Calculated properties

| formula | space group | system | functional | remark | result |
|---|---|---|---|---|---|
| Mg4La2PtCu | Amm2 | (010) surface, 10.8 Å film | HSE06 | - | calculated band gap 0.0 eV |
| Rb2CdZnF6 | Fm-3m | - | DD-RSH-CAM | - | calculated widest gap near the Fermi level 9.351 eV; calculated gap between filled and empty levels 9.351 eV |
| tetragonal Mn4VTi3 | P4/mmm | neutral Ti vacancy (Vac_Ti) (site 1 of 2), 32-atom supercell | r²SCAN | doubtful | mean outward shift of the defect site's first shell of neighbours -0.038 Å; largest shift of a host atom 0.042 Å |
| orthorhombic AuScBaS3 | Cmcm | - | PET-MAD-S 1.6 (machine-learned potential) | without LO-TO splitting | highest zone-center phonon frequency 329 cm⁻¹ |